DFT results

Crystal  Symmetry  Case  Theory  Remark  Result  measured
Ba2CuTeO6  C2/m  -  r²SCAN0  -  spin moment per Cu atom 0.79 μB  -
Cs2ZnSn3Se8  P212121  on the r2SCAN+rVV10 structure  PBE0  it relaxed far from the starting structure  computed bandgap 2.7 eV  band gap = 2.12 eV (orthorhombic)